DFT results

According to r2SCAN+rVV10, a randomly substituted solid solution of GaTe₁₋ₓSₓ (x = 0.5) in P6₃/mmc, No. 194 has a volume of 26 Å³ per atom. According to r2SCAN+rVV10, a randomly substituted solid solution of CdₓMg₁₋ₓSe (x = 0.114) in F4̄3m, No. 216 has a volume of 26 Å³ per atom.